crystal & space group & case & functional & κ$_l$,avg at T = 300 K (r²SCAN) [W m-1 K-1] & smallest eigenvalue of the κ$_L$ tensor at 300 K (r2SCAN-BTE) [W m-1 K-1] & κ$_L$,max/κ$_L$,min at 300 K (r2SCAN, BTE) & average relative linewidth ⟨Γ/ω⟩ at 300 K from the r2SCAN phonon Boltzmann equation [%] & fractional contribution of intermode tunnelling to κ$_{ph}$ at T = 300 K from the phonon Boltzmann equation in r2SCAN [%] & expt. \\
\hline
cubic lanthanum zirconium oxide (La$_2$Zr$_2$O$_7$) & Fd$\bar{3}$m & temperature: 300 & Boltzmann equation in r²SCAN & 2.32 & 2.32 & 1.00 & 4.61 & 24.14 & thermal conductivity 1.5 W/(m K) \\